Computed values

1. Sc4Bi2AsTe in P2/m, no. 10: r2SCAN+rVV10 C46 17.6 GPa
2. Tb2Ru2O7 pyrochlore: r2SCAN meta-GGA net moment of the non-4f electrons 0.00 μB per formula unit
3. Ca2LaAg3 in Cmmm: r2SCAN meta-GGA ρλ product along the least favorable axis 19.2 ×10⁻¹⁶ Ω m²
4. MnAlCr4S8 in F-43m, no. 216: HSE06 hybrid DFT computed band gap E_g 0.00 eV
5. Sr2AcPaAs4 in P2/m, no. 10: r2SCAN+rVV10 shifted to the HSE06 gap static refractive index n(0) 3.44, ε_∞ 11.8, RI at 589 nm 3.42, birefringence in the long-wavelength limit 0.309, optical anisotropy Δn (589 nm) 0.290, energy at which direct absorption first reaches 1 per micrometre 0.94 eV
6. Ba2Cu3ScO6 in P4/mmm, no. 123: r2SCAN+U max. atomic-sphere spin moment m_s 0.58 Bohr magnetons
7. Mg3Pd5 in Cmmm: r2SCAN meta-GGA real part of the dielectric constant at a wavelength of 633 nm -10, imaginary permittivity ε″ at 633 nm 21
8. MgAu7Al2 in I4/mmm, no. 139: r2SCAN meta-GGA spectral reflectance R(λ) at 450 nm 74 %, spectral reflectance R(λ) at 550 nm 81 %, spectral reflectance R(λ) at 633 nm 83 %, spectral reflectance R(λ) at 650 nm 83 %
9. MgMn2(PO4)2F2 in P-1, no. 2: r2SCAN+U C24 8.9 GPa, C25 -11.9 GPa, C26 -18.4 GPa, C34 -8.7 GPa, C35 -5.3 GPa, C36 -1.4 GPa
10. Ba2MgIn2As4 in C2/m: r2SCAN+rVV10 B/G 1.91, longitudinal wave speed c_L 3.74 km/s, speed of sound (transverse waves) 2.08 km/s, Debye velocity 2.31 km/s, Debye temperature 228 K, κ_min 0.48 W/m·K
11. Co3OF5 in P-1: r2SCAN+U C24 -17.1 GPa, C25 -2.8 GPa, C26 -11.4 GPa, C34 -13.0 GPa, C35 -11.6 GPa, C36 -5.0 GPa
12. SrLaMnSbO6 in Pc, no. 7: r2SCAN+U shifted to the HSE06 gap refractive index at 589 nm approximately along c* 2.03, refractive index n_b at 589 nm 2.05, refractive index at 589 nm for light polarized at 8° to a 2.05